r²SCAN predicts that chalcopyrite MgSiAs2(110) surface has a surface energy of 0.7 J/m2.
r2SCAN+rVV10 predicts that the (21-31) surface of Sc3TiO6 (R-3) (remark: may be polar) has a surface energy of 1.6 J/m2.
r²SCAN gives tetragonal AlCr4(120) surface (I4/m) (remark: may be polar) a surface energy of 2.5 J/m2.
r2SCAN+rVV10 gives trigonal ordered Mg0.8Cd0.2Te(11-21) surface (P3m1) a surface energy of 0.5 J/m2.
r²SCAN gives tetragonal Ga3Ti5(101) surface (I4/mcm) a surface energy of 1.9 J/m2.
r²SCAN predicts that triclinic Ta2TiO6(010) surface (P-1) has a surface energy of 1.3 J/m2.
r²SCAN gives the (112) surface of TiFePt2 (I4/mmm) a surface energy of 2.0 J/m2.
r²SCAN predicts that tetragonal CoTbC(102) surface (P42/mmc) has a surface energy of 1.9 J/m2.
r²SCAN predicts that trigonal ordered CuIn0.5Ga0.5O2(11-20) surface (P-3m1) has a surface energy of 0.9 J/m2.
r2SCAN+rVV10 gives the (010) surface of La2InTe (Cmcm) a surface energy of 0.6 J/m2.
r²SCAN gives tetragonal TlTcZr2(001) surface (P4/mmm) a surface energy of 1.2 J/m2.
r²SCAN predicts that orthorhombic MoScGe(101) surface (Pnma) has a surface energy of 1.8 J/m2.